DFT results

- GaN, S-Mn pair (S(N)–Mn(Ga)), charge +1, spin 2, about Cs symmetry, nucleus: Ga with 4 N at 1.93 to 1.96 Å, 2.95 Å from the atom with the most spin: DD-PBE0 on HSE06 geometries (remark: the isotropic part lacks core polarization) isotropic hf interaction constant a of ⁶⁹Ga 14.3 MHz, Ga-69 dipolar hyperfine constant A_dip (A∥ = A_iso + 2A_dip) 0.96 MHz
- monoclinic Ga₂O₃, vacancy-Be pair (V(Ga)–Be(Ga)), charge -1, spin 1/2, on the Ga site with 4 O at a mean 1.84 Å and the Ga site with 6 O at a mean 2.00 Å, about C1 symmetry, nucleus: Ga with 5 O at 1.86 to 2.05 Å, 2.72 Å from the atom with the most spin: DD-PBE0 on HSE06 geometries (remark: this charge is never the stable one; the ground state is unsure; the isotropic part lacks core polarization) isotropic hf interaction constant a of ⁶⁹Ga -10.7 MHz, Ga-69 dipolar hyperfine constant A_dip (A∥ = A_iso + 2A_dip) 1.01 MHz